Computed values

Calculations on the PdNiSi2(010) surface (#26) (t_film = 5.8 Å) with GGA-PBE yield an E_vac − E_F of 4.33 eV.

With r²SCAN+D3(BJ), we obtain for a nanosheet of O1-cobalt(IV) oxide (#164) (3 layers thick) an E_vac − E_F of 8.08 eV.

With optB88-vdW, we obtain for the W2Mo(001) surface (#139) (t_film = 14.2 Å) an E_vac − E_F of 4.41 eV.

With GGA-PBE, we obtain for the ordered MnSi0.5Ge0.5(100) surface (#4) (t_film = 4.6 Å) an E_vac − E_F of 4.36 eV.

Calculations on the Nb3Te4(0001) surface (#176) (t_film = 5.5 Å) with r²SCAN yield an E_vac − E_F of 4.53 eV.

With GGA-PBE, we obtain for the half-Heusler NbRuSb(110) surface (t_film = 4.4 Å) an E_vac − E_F of 4.17 eV.

In the lab, NiSi (Pnma) shows a work function of 4.84 eV (approximate value). With GGA-PBEsol, we obtain for the B31 nickel monosilicide(100) surface (t_film = 10.1 Å) an E_vac − E_F of 4.87 eV.

Calculations on the W2MoSi6(100) surface (#12) (t_film = 5.9 Å) with GGA-PBEsol yield an E_vac − E_F of 4.98 eV.

With PBE+D3(BJ), we obtain for a nanosheet of ZnSiS3 (#160) (3 layers thick) (remark: doubtful) an E_vac − E_F of 6.37 eV.

With r²SCAN, we obtain for the (100) surface of D023 HfAl3 (I4/mmm) (3.9 Å film) an E_vac − E_F of 4.05 eV.

Calculations on the cubic dimagnesium stannide(110) surface (t_film = 7.1 Å) with r²SCAN yield an E_vac − E_F of 4.14 eV.

With GGA-PBEsol, we obtain for the MoSi2-type Au2Al(001) surface (t_film = 4.4 Å) an E_vac − E_F of 4.77 eV.

Calculations on the W3GeSi5(010) surface (#8) (t_film = 6.8 Å) with GGA-PBE yield an E_vac − E_F of 4.20 eV.

Calculations on the (110) surface of RuAl2 (I4/mmm) (17.8 Å film) with GGA-PBE yield an E_vac − E_F of 4.38 eV.

With GGA-PBE, we obtain for a nanosheet of NiPS3 (nickel hexathiohypodiphosphate) (remark: not the ground state; doubtful) an E_vac − E_F of 5.27 eV.

Measurements on WN (phase not stated) find a work function of 5 eV (capacitor top electrode material). With WC, we obtain for the δ-tungsten mononitride(11-20) surface (#187) (t_film = 14.3 Å) an E_vac − E_F of 4.30 eV.

Calculations on the Sc2Ni2Sn(100) surface (#127) (t_film = 7.1 Å) with GGA-PBE yield an E_vac − E_F of 3.45 eV.

With GGA-PBEsol, we obtain for the AgS(010) surface (#15) (t_film = 6.4 Å) an E_vac − E_F of 4.93 eV.

Calculations on the Ti2CO(11-20) surface (#166) (t_film = 6.0 Å) with LDA yield an E_vac − E_F of 3.62 eV.

With GGA-PBEsol, we obtain for the (0001) surface of Mn3Ir (P63/mmc) (8.0 Å film) (remark: doubtful) an E_vac − E_F of 5.13 eV.

Calculations on the HfNbCN(11-20) surface (#160) (t_film = 4.7 Å) with LDA yield an E_vac − E_F of 4.01 eV.

Calculations on the MnFePdNi(100) surface (#40) (t_film = 6.5 Å) with GGA-PBE yield an E_vac − E_F of 4.52 eV.

Calculations on the (110) surface of TiTaC (Imma) (4.3 Å film) with GGA-PBEsol yield an E_vac − E_F of 4.14 eV.

With r²SCAN, we obtain for a nanosheet of ordered Sn0.5Ge0.5Te1.25Se0.75 (remark: doubtful) an E_vac − E_F of 5.28 eV.